Simulation summary

- ordered Cd<sub>0.25</sub>Hg<sub>0.75</sub>Te [Pmn2<sub>1</sub>], biaxial ε<sub>∥</sub> = -0.75%, (001) plane: DFT-PBEsol cell volume per atom 34 Å³ per atom